Bi2O2(TeO3) (space group Aem2) by r2SCAN+D4 -> density 7.90 g/cm³, energy above competing phases -18 meV/atom; vs measured: density = 7.78 g/cm³ (smirnite, specific gravity)
RaTaSe$_{3}$ (space group P6$_{3}$/mmc) by r2SCAN+rVV10 -> density 7.93 g/cm³, energy above competing phases -67 meV/atom, cohesive energy 5.15 eV/atom, states at Fermi level 0.27 per eV per atom
Ti$_{2}$WPd (space group P4/mmm) by DFT-r2SCAN -> density 10.13 g/cm³, energy above competing phases -4 meV/atom, states at Fermi level 0.63 per eV per atom
PbMg$_{2}$GeN$_{4}$ (space group Pmn2$_{1}$) by DFT-r2SCAN -> density 6.00 g/cm³, energy above competing phases 191 meV/atom, cohesive energy 4.03 eV/atom